With RPBE on rescaled r2SCAN geometries, we obtain for a free-standing 1.28 nm thick (0001) film of WC [P-6m2] (9 atomic layers, both faces W-terminated, with 6.8 Cl atoms/nm² adsorbed in an ordered layer on the top face) (remark: not checked against measurements; the adsorbed atoms are so close that they probably repel and overlap) a [E(slab + n Cl) − E(slab) − (n/2) E(Cl$_2$)]/n without ZPE of -2.09 eV.